SrCa2Au (P4mm), (110) surface, 8.0 Å film / LDA / work function Φ 1.87 eV
LaNi4Si2 (I4/mcm), (101) surface plane, slab thickness = 10.3 Å / LDA / work function Φ 3.56 eV
TaNb2, film, in (001) orientation,, approximately 10 Å thick, with V on the outermost Nb sites / LDA / work function Φ 3.84 eV
Sr3Rh4Zn2, film, in (001) orientation,, slab thickness of about 8 Å, indexed in the ordered cell, Rh atoms nearest the surface replaced with Pt / GGA-PBEsol / work function Φ 2.93 eV
AgAl8 (I4/mmm), (101) surface plane, slab thickness = 10.9 Å / TM / work function Φ 4.25 eV
RuRh8, film, in (100) orientation,, approximately 8 Å thick, {110} in cubic notation, with cobalt replacing the outermost rhodium / GGA-PBEsol / work function Φ 4.62 eV
Mn2CoAl2B2 (Cmmm), (100) surface, 7.1 Å film / HSE / work function Φ 4.17 eV
YNi4As2 (P4_2/mnm), (001) surface plane, slab thickness = 9.3 Å / HSE / work function Φ 4.29 eV
Rh3Pd (I4/mmm), (100) surface plane, slab thickness = 5.7 Å / r2SCAN+rVV10 / work function Φ 5.11 eV
Pd2Ni (I4/mmm), (100) surface plane, slab thickness = 6.8 Å / HSEsol / work function Φ 4.32 eV
Ba3O2 (I4_1md), (110) surface plane, slab thickness = 5.5 Å / HSE / work function Φ 2.37 eV
RbK2OsO4 (I-4m2), (100) surface, 9.5 Å film / r2SCAN+rVV10 / work function Φ 3.68 eV